Simulation summary

formula & system & theory & remark & E$_{mix}$ (reference: TaS$_{2}$ and TaSe$_{2}$ sheets of the same type) [meV atom⁻¹] \\
\hline
Ta$_{3}$Se$_{4}$S$_{2}$ & freestanding sheet & PW91 & doubtful: it includes the strain energy of another functional's geometry & -1.779 \\
Ta$_{3}$SeS$_{5}$ & freestanding sheet & MACE-MPA-0 (machine-learned potential) & doubtful: the cell and its end members may not have kept one structure & 0.371 \\